- Ga2TeSe in P3m1: r2SCAN meta-GGA conduction-band effective mass 0.12 m₀